Compound & Space group & System & Theory & Density of states within about 0.2 eV of the Fermi level [states/eV per atom] & Spin polarisation near the Fermi level [%] & Largest spin moment on one atom [μB] \\
\hline
CsGaRe2O6 & P4/mmm & -3% biaxial strain in the (001) plane & GGA-PBE & 0.529 & -34.78 & 0.241 \\